First-principles data

## orthorhombic B4Mn3W3 [Amm2]
r2SCAN results
bulk modulus B0: 274 GPa

## SrPd4Si [Pnma]
r2SCAN results
bulk modulus B0: 101 GPa